Computed values

| crystal | symmetry | case | functional | surface formation energy [J/m²] |
|---|---|---|---|---|
| rhombohedral CsBrF6 (caesium hexafluorobromate) | R-3m | (11-20) surface, 5.8 Å thick film | PET-MAD-S 1.6 (machine-learned potential) | 0.13 |
| monoclinic BeMgSe2 (010) | Cm | 3.8 Å thick film | PET-MAD-S 1.6+D3(BJ) (machine-learned potential) | 0.49 |